Simulation summary

* Ca2CuPdN2 (Pmmm): DFT (r2SCAN) modulus of elasticity in shear 50.1 GPa, Young's modulus 129 GPa, Poisson's coefficient ν 0.29, density ρ 4.85 g/cm^3, K 95.2 GPa, universal elastic anisotropy (AU) 1.5
* Cu2C3S3 (P-1): DFT (r2SCAN) modulus of elasticity in shear 24.6 GPa, Young's modulus 65.1 GPa, Poisson's coefficient ν 0.32, density ρ 3.65 g/cm^3, K 46.5 GPa, universal elastic anisotropy (AU) 15
* C4H5AgN2 (P21/c): r2SCAN+rVV10 modulus of elasticity in shear 14.8 GPa, Young's modulus 36.8 GPa, Poisson's coefficient ν 0.25, density ρ 2.69 g/cm^3, K 18.2 GPa, universal elastic anisotropy (AU) 4.5
* Ti2Cu2Zn (Cmmm): DFT (r2SCAN) modulus of elasticity in shear 54.7 GPa, Young's modulus 144 GPa, Poisson's coefficient ν 0.32, density ρ 6.92 g/cm^3, K 131 GPa, universal elastic anisotropy (AU) 1.7
* Ba2WO5 (Pnma): DFT (r2SCAN) modulus of elasticity in shear 47.8 GPa, Young's modulus 122 GPa, Poisson's coefficient ν 0.27, density ρ 7.28 g/cm^3, K 89.1 GPa, universal elastic anisotropy (AU) 0.13
* Na2HgPb (F-43m): DFT (r2SCAN) modulus of elasticity in shear 12.2 GPa, Young's modulus 32.2 GPa, Poisson's coefficient ν 0.32, density ρ 7.54 g/cm^3, K 29.2 GPa, universal elastic anisotropy (AU) 2.7
* DyMnB4 (Pbam): DFT (r2SCAN) modulus of elasticity in shear 196 GPa, Young's modulus 439 GPa, Poisson's coefficient ν 0.12, density ρ 7.46 g/cm^3, K 191 GPa, universal elastic anisotropy (AU) 0.15
* Sc3MgCo (P21/m): DFT (r2SCAN) modulus of elasticity in shear 23.4 GPa, Young's modulus 61.4 GPa, Poisson's coefficient ν 0.31, density ρ 3.36 g/cm^3, K 53.7 GPa, universal elastic anisotropy (AU) 2.0